{"formula": "In₄Te₂SeS", "sg": "Fmm2, No. 42", "case": "under 2 GPa", "xc": "GGA-PBEsol", "cell parameter a [Å]": 6.894, "b lattice parameter [Å]": 11.08, "unit cell dimension c [Å]": 10.97, "crystal density [g/cm³]": 6.543, "average distance from each atom to its closest neighbor [Å]": 2.795, "shortest In–neighbor distance in the first coordination shell [Å]": 2.505}
{"formula": "MnFe₂Ni₉", "sg": "P3̄m1, No. 164", "case": "ε_[112̄0] = -1.5%, uniaxial", "xc": "GGA-PBEsol", "cell parameter a [Å]": 4.945, "unit cell dimension c [Å]": 6.073, "crystal density [g/cm³]": 9.066, "average distance from each atom to its closest neighbor [Å]": 2.431, "shortest Ni–neighbor distance in the first coordination shell [Å]": 2.424, "longest Ni bond length in the first coordination shell [Å]": 2.486}
{"formula": "NbW₂MoSe₈", "sg": "Pmm2, No. 25", "case": "(010)-plane biaxial strain: +1.5%", "xc": "r2SCAN+D3(BJ)", "cell parameter a [Å]": 3.392, "b lattice parameter [Å]": 12.84, "unit cell dimension c [Å]": 5.874, "crystal density [g/cm³]": 7.711, "average distance from each atom to its closest neighbor [Å]": 2.545, "shortest W–neighbor distance in the first coordination shell [Å]": 2.532}
{"formula": "InGaPSb", "sg": "P3m1, No. 156", "case": "(0001)-plane biaxial strain: +0.8%", "xc": "GGA-PBE", "cell parameter a [Å]": 4.308, "unit cell dimension c [Å]": 7.142, "crystal density [g/cm³]": 4.880, "average distance from each atom to its closest neighbor [Å]": 2.604, "shortest P–neighbor distance in the first coordination shell [Å]": 2.569, "longest P bond length in the first coordination shell [Å]": 2.577}
{"formula": "GeSiO4", "sg": "P21/c", "case": "-1.2% biaxial strain in the (010) plane", "xc": "GGA-PBE", "cell parameter a [Å]": 5.109, "b lattice parameter [Å]": 4.425, "unit cell dimension c [Å]": 5.108, "crystal density [g/cm³]": 5.200, "average distance from each atom to its closest neighbor [Å]": 1.785, "shortest Si–neighbor distance in the first coordination shell [Å]": 1.756}
{"formula": "In₃GaSe₃S", "sg": "P3m1, No. 156", "case": "(0001)-plane biaxial strain: +1%", "xc": "PBE+D3(BJ)", "cell parameter a [Å]": 3.968, "unit cell dimension c [Å]": 16.32, "crystal density [g/cm³]": 5.097, "average distance from each atom to its closest neighbor [Å]": 2.595, "shortest In–neighbor distance in the first coordination shell [Å]": 2.558, "longest In bond length in the first coordination shell [Å]": 2.800}
{"formula": "β-MoSi₂", "sg": "P6₂22, No. 180", "xc": "GGA-PBE", "cell parameter a [Å]": 4.615, "unit cell dimension c [Å]": 6.610, "crystal density [g/cm³]": 6.217, "average distance from each atom to its closest neighbor [Å]": 2.569, "expt.": "a = 4.642, c = 6.529 Å (hexagonal C40, metastable phase), density = 6.29 g/cm³ (C40, hexagonal, X-ray)"}
{"formula": "TiCoGe", "sg": "P6̄2m, No. 189", "case": "(0001)-plane biaxial strain: +1.5%", "xc": "GGA-PBE", "cell parameter a [Å]": 6.269, "unit cell dimension c [Å]": 3.686, "crystal density [g/cm³]": 7.125, "average distance from each atom to its closest neighbor [Å]": 2.477, "shortest Ge–neighbor distance in the first coordination shell [Å]": 2.398, "longest Ge bond length in the first coordination shell [Å]": 2.674, "expt.": "unstrained TiCoGe (Fe2P type, hexagonal, P-62m): a = 6.222, c = 3.727 Å (X-ray diffraction)"}
{"formula": "AgCuO₄", "sg": "Amm2, No. 38", "xc": "GGA-PBEsol", "cell parameter a [Å]": 4.293, "b lattice parameter [Å]": 2.941, "unit cell dimension c [Å]": 9.926, "crystal density [g/cm³]": 6.238, "average distance from each atom to its closest neighbor [Å]": 1.958}
{"formula": "rutile-type CaBr2", "sg": "P42/mnm", "case": "at 2 GPa", "xc": "r²SCAN", "cell parameter a [Å]": 6.672, "unit cell dimension c [Å]": 4.290, "crystal density [g/cm³]": 3.476, "average distance from each atom to its closest neighbor [Å]": 2.837, "shortest Ca–neighbor distance in the first coordination shell [Å]": 2.837, "longest Ca bond length in the first coordination shell [Å]": 2.853, "expt.": "CaBr2 (Pnnm) at ambient pressure: density = 3.35 g/cm³ (298 K)"}
{"formula": "Fe₅Co₃Ni₂", "sg": "Cmmm, No. 65", "case": "(001)-plane biaxial strain: +1%", "xc": "GGA-PBEsol", "cell parameter a [Å]": 3.599, "b lattice parameter [Å]": 18.06, "unit cell dimension c [Å]": 3.329, "crystal density [g/cm³]": 8.801, "average distance from each atom to its closest neighbor [Å]": 2.447, "shortest Co–neighbor distance in the first coordination shell [Å]": 2.441}
{"formula": "Pb₄C₃Ge", "sg": "P4̄m2, No. 115", "xc": "r²SCAN", "cell parameter a [Å]": 3.871, "unit cell dimension c [Å]": 11.64, "crystal density [g/cm³]": 8.922, "average distance from each atom to its closest neighbor [Å]": 2.378, "shortest Ge–neighbor distance in the first coordination shell [Å]": 2.716, "longest Ge bond length in the first coordination shell [Å]": 2.716}
{"formula": "MnS", "sg": "R3̄m, No. 166", "xc": "GGA-PBEsol", "cell parameter a [Å]": 3.579, "unit cell dimension c [Å]": 8.651, "crystal density [g/cm³]": 4.517, "average distance from each atom to its closest neighbor [Å]": 2.519, "shortest S–neighbor distance in the first coordination shell [Å]": 2.519, "longest S bond length in the first coordination shell [Å]": 2.519, "expt.": "MnS (α, cubic, Fm-3m): density = 4 g/cm³ (298 K)"}
{"formula": "TiN", "case": "under 10 GPa", "xc": "GGA-PBE", "cell parameter a [Å]": 4.204, "crystal density [g/cm³]": 5.531, "average distance from each atom to its closest neighbor [Å]": 2.102, "expt.": "TiN (Fm-3m) at ambient pressure: a = 4.23 Å, density = 5.39 g/cm³"}
{"formula": "SrP₂Cr₂O₈", "sg": "P1, No. 1", "xc": "PBE+U", "cell parameter a [Å]": 4.897, "b lattice parameter [Å]": 5.063, "unit cell dimension c [Å]": 7.978}
{"formula": "PbGeSSe", "sg": "Pm", "case": "+1.2% biaxial strain in the (001) plane", "xc": "rev-vdW-DF2", "cell parameter a [Å]": 4.436, "b lattice parameter [Å]": 4.089, "unit cell dimension c [Å]": 11.29, "crystal density [g/cm³]": 6.337, "average distance from each atom to its closest neighbor [Å]": 2.645, "shortest Se–neighbor distance in the first coordination shell [Å]": 2.604}
{"formula": "W₂MoS₅Se", "sg": "Cm, No. 8", "case": "ε_[010] = +2%, uniaxial", "xc": "PBE+D3(BJ)", "cell parameter a [Å]": 12.27, "b lattice parameter [Å]": 3.242, "unit cell dimension c [Å]": 9.534, "crystal density [g/cm³]": 7.218, "average distance from each atom to its closest neighbor [Å]": 2.412, "shortest W–neighbor distance in the first coordination shell [Å]": 2.387}
{"formula": "LaBiAl2O6", "sg": "I-42m", "xc": "r²SCAN", "cell parameter a [Å]": 5.325, "unit cell dimension c [Å]": 7.615, "crystal density [g/cm³]": 7.656, "average distance from each atom to its closest neighbor [Å]": 2.021}
{"formula": "Be2BiI", "sg": "P3m1", "xc": "PBE+D3(BJ)", "cell parameter a [Å]": 4.121, "unit cell dimension c [Å]": 6.846, "crystal density [g/cm³]": 5.837, "average distance from each atom to its closest neighbor [Å]": 2.461}
{"formula": "siderite (FeCO₃)", "sg": "R3̄c, No. 167", "xc": "r²SCAN", "cell parameter a [Å]": 4.704, "unit cell dimension c [Å]": 15.00, "crystal density [g/cm³]": 4.014, "average distance from each atom to its closest neighbor [Å]": 1.459, "shortest O–neighbor distance in the first coordination shell [Å]": 1.291, "longest O bond length in the first coordination shell [Å]": 1.291, "expt.": "a = 4.689, c = 15.373 Å (siderite, calcite type), density = 3.85 g/cm³ (siderite, specific gravity)"}
{"formula": "LuBiAl₂O₆", "sg": "P4/mmm, No. 123", "case": "under 10 GPa", "xc": "GGA-PBE", "cell parameter a [Å]": 5.208, "unit cell dimension c [Å]": 3.672, "crystal density [g/cm³]": 8.902, "average distance from each atom to its closest neighbor [Å]": 1.988, "shortest O–neighbor distance in the first coordination shell [Å]": 1.836, "longest O bond length in the first coordination shell [Å]": 1.842}
{"formula": "CoNiSi₂", "sg": "Pmn2₁, No. 31", "case": "(100)-plane biaxial strain: -1%", "xc": "GGA-PBE", "cell parameter a [Å]": 3.214, "b lattice parameter [Å]": 5.169, "unit cell dimension c [Å]": 5.743, "crystal density [g/cm³]": 6.050, "average distance from each atom to its closest neighbor [Å]": 2.274, "shortest Co–neighbor distance in the first coordination shell [Å]": 2.288}
{"formula": "InBN₂", "sg": "P4̄m2, No. 115", "case": "ε_[110] = +1%, uniaxial", "xc": "GGA-PBE", "cell parameter a [Å]": 2.955, "unit cell dimension c [Å]": 4.687, "crystal density [g/cm³]": 6.236, "average distance from each atom to its closest neighbor [Å]": 1.795, "shortest B–neighbor distance in the first coordination shell [Å]": 1.682, "longest B bond length in the first coordination shell [Å]": 1.682}
{"formula": "MnCoNi₆", "sg": "P4/mmm, No. 123", "xc": "GGA-PBE", "cell parameter a [Å]": 3.544, "unit cell dimension c [Å]": 7.119, "crystal density [g/cm³]": 8.654, "average distance from each atom to its closest neighbor [Å]": 2.487, "shortest Ni–neighbor distance in the first coordination shell [Å]": 2.481, "longest Ni bond length in the first coordination shell [Å]": 2.542}